When Lu4CTe3 (space group Cmmm) is calculated with DFT (r2SCAN), the density is 9.255 g/cm³, the mean distance to the nearest neighbour is 2.679 Å, the lattice constant a is 8.344 Å, the lattice constant b is 11.83 Å, the lattice constant c is 3.980 Å and the mean distance from the Te site to its 6 nearest neighbours is 3.077 Å. We ran DFT (r2SCAN) on intermetallic Fe3Co2Ni7 (space group #5) and found that its density of states within about 0.4 eV of the Fermi level is 0.568 states/eV per atom, its spin polarisation near the Fermi level is -50.35 % and its largest spin moment on one atom is 3.105 μB. When Cr4Al2SiC (space group P-6m2) (at 6 GPa) is calculated with DFT-PBEsol, the volume is 11.3 Å³/atom. When CaGdPTe (space group #160) is calculated with AM05+U, the volume is 27.0 Å³/atom. When FeGe2F6 (space group #2) (biaxially strained by -1% in the (001) plane) is calculated with rev-vdW-DF2, the net magnetic moment is 0.44 μB/atom. We ran r²SCAN+rVV10 on ZrNbGaC (space group P-6m2) (P-6m2 order with 33% unlike pairs) and found that its volume is 15.4 Å³/atom. When magnesium gold chloride (MgAuCl3) (space group #148) is calculated with DFT-PBEsol (remark: doubtful), the hole mass (harmonic mean over directions) is 7.549 m_e. We ran OFR2 on intermetallic CeNi (space group #63) and found that its density of states within about 0.2 eV of the Fermi level is 2.181 states/eV per atom and its mean Fermi velocity is 1.638 10⁵ m/s. We ran r²SCAN+D3(BJ) on C46H54Si2 (space group #2) (at p = 2 GPa) and found that its hole mass (harmonic mean over directions) is 2.015 m_e. When Au3Cu (space group Pmmn) is calculated with DFT (r2SCAN), the density is 16.79 g/cm³, the mean distance to the nearest neighbour is 2.787 Å, the lattice constant a is 4.689 Å, the lattice constant b is 5.590 Å, the lattice constant c is 4.938 Å and the shortest distance from Au to another atom is 2.781 Å. When niobium iron antimonide (Nb6FeSb2) (space group #189) is calculated with DFT (r2SCAN), the bulk modulus is 177 GPa. When Hf3Ti2In3 (space group Immm) is calculated with DFT-PBEsol, the lowest optical phonon at the zone centre (negative if imaginary) is 76.56 cm⁻¹. When Cd5HgS3Te3 (space group Cm) (+1.6% biaxial strain in the (001) plane) is calculated with DFT (r2SCAN), the hole mass (harmonic mean over directions) is 0.280 m_e, the energy relative to the unstrained cell is 2.647 meV/atom and the mean in-plane stress, positive in tension is 0.949 GPa. We ran WC on Fe3PO7 (space group #160) (at the lattice parameters of Ni3PO7) and found that its net magnetic moment is 1.32 μB/atom. We ran DFT (r2SCAN) on intermetallic PtNi2 (space group #164) (at the lattice parameters of CoNi2) and found that its net magnetic moment is 0.53 μB/atom. When Pu2SOBr2 (space group #115) is calculated with DFT-PBEsol, the density is 8.466 g/cm³, the mean distance to the nearest neighbour is 2.790 Å, the lattice constant a is 4.557 Å, the lattice constant c is 6.575 Å and the mean distance from the Br site to its first shell of neighbours is 2.996 Å. When intermetallic MnW3Co8 (space group #115) is calculated with DFT (r2SCAN), the density is 12.25 g/cm³, the mean distance to the nearest neighbour is 2.461 Å, the lattice constant a is 4.691 Å, the lattice constant c is 6.638 Å and the mean distance from the Mn site to its 16 nearest neighbours is 2.781 Å. We ran LDA (VWN) on C15 LaNi2 (space group #227) and found that its density of states within about 0.2 eV of the Fermi level is 0.593 states/eV per atom. We ran MACE-MPA-0 (machine-learned potential) on hcp Cu (space group P63/mmc) (+1.5% biaxial strain in the (0001) plane) and found that its energy relative to the unstrained cell is 4.245 meV/atom and its mean in-plane stress, positive in tension is 3.618 GPa. We ran DFT (r2SCAN) on Pt2SbN3 (space group #4) and found that its volume is 14.8 Å³/atom. When zirconium molybdenum vanadium nitride (ZrMo3V2N6) (space group #156) is calculated with DFT-PBEsol, the volume is 9.7 Å³/atom. When niobium germanide (Nb7Ge) (space group #200) is calculated with DFT-PBEsol, the formation energy is -0.17 eV/atom. When intermetallic TiNi4Sn3 (space group #139) is calculated with MACE-MPA-0 (machine-learned potential), the volume is 15.4 Å³/atom. When ordered InOCl0.5Br0.5 (space group #25) is calculated with QSGW, the theoretical smallest direct gap is 5.037 eV. We ran rVV10 on In3Te4 (space group R-3m) (+0.8% uniaxial strain along [1-100]) and found that its density of states within about 0.2 eV of the Fermi level is 0.271 states/eV per atom, its energy relative to the unstrained cell is 0.322 meV/atom and its uniaxial stress, positive in tension is 0.385 GPa. We ran r²SCAN+rVV10 on Ag2Sb2MnS6 (space group #12) and found that its density of states within about 0.4 eV of the Fermi level is 0.352 states/eV per atom, its spin polarisation near the Fermi level is 30.17 % and its largest spin moment on one atom is 4.327 μB. When C5FeO5 (space group C2/c) is calculated with r²SCAN+D3(BJ), the mean electron effective mass is 3.87 m_e. We ran WC on Sn3PbSe2Te2 (space group #42) (remark: doubtful: it includes the strain energy of another functional's geometry) and found that its formation energy is -0.34 eV/atom. When ordered Zn0.5Mg0.5S0.25Se0.75 (space group #156) is calculated with PET-OMAD-S (machine-learned potential), the formation energy is -0.98 eV/atom. When iron gallium oxide (Fe2Ga2O5) (space group #164) (spins antiparallel between neighbouring (11-20) planes) is calculated with r²SCAN+rVV10, the density is 5.608 g/cm³ and the mean distance to the nearest neighbour is 1.927 Å. We ran MACE-MPA-0 (machine-learned potential) on L10 VIr (space group P4/mmm) and found that its bulk modulus is 262 GPa. We ran DFT-PBEsol on hexagonal CrSi2 (+1.5% biaxial strain in (0001), no Poisson relaxation) and found that its energy relative to the unstrained cell is 7.821 meV/atom and its mean in-plane stress, positive in tension is 6.966 GPa.